{"compound": "Bi2AlLiCs2", "space_group": "Ibam, no. 72", "method": "r2SCAN+rVV10", "electron mass (along c) [m_e]": 0.35, "electron mass (along a) [m_e]": 0.42, "electron mass (along b) [m_e]": 1.5}
{"compound": "C8H11Br3Ti", "space_group": "P-1, no. 2", "method": "r2SCAN+rVV10", "electron mass (at 5° from the normal to the ab plane) [m_e]": 9.9, "electron mass (at 12° from [110]) [m_e]": 26}